compound, case, functional, remark, result
clean Ru(0001), "reaction Ru(dmpd)2 → C14H21Ru* + H* (by C-H scission; Ru(dmpd)2 = bis(2,4-dimethylpentadienyl)ruthenium) at a full inhibitor layer of acetylacetone (enol) (bound by Hacac → C5H7O2* + ½ H2; 2.5 per nm²), 1.57 nm² cell", r2SCAN+rVV10, "not checked against measurements; the inhibitors move aside, over an unknown barrier", reaction energy (from the separated reactants to the adsorbed products) 0.19 eV
gaseous BOCl, name: chlorooxoboron, CCSD(T)//ωB97X-D3(BJ), not checked against measurements, vertical ionization energy 12.86 eV; adiabatic ionization energy 12.50 eV; adiabatic electron affinity 0.14 eV; anion vertical detachment energy 1.71 eV
clean Co(0001), "ordered monolayer of the phosphonic acid C8H19O3P (R-PO(OH)2 → RPO3* + H2, R = octyl), 3.81 molecules per nm², 1 per cell", BEEF-vdW on rev-vdW-DF2 geometries, not checked against measurements; uncertain by about 0.2 μB, change in the ferromagnetic slab's spin moment on coating 0.2 μB per molecule
amorphous SiO2 with 4.1 OH per nm², "reaction O-Si(nPr)Cl2* + H2O → O-Si(nPr)Cl(OH)* + HCl (co-reactant's ligand exchange; following O-H* + Si(nPr)Cl3 → O-Si(nPr)Cl2* + HCl; the grafted Si is bonded to one O of the surface), 1.45 nm² cell", transition-state theory on HSE06-D3(BJ)//r2SCAN+rVV10, r2SCAN+rVV10 missed its lab check on barriers; a lower path may exist; one patch of a glass that a learned potential made, "log10 of the rate constant of crossing the barrier in s⁻¹ (from the adsorbed state, 300 °C) 4.1; log10 of the rate constant of crossing the barrier in s⁻¹ (from the adsorbed state, 400 °C) 5.2"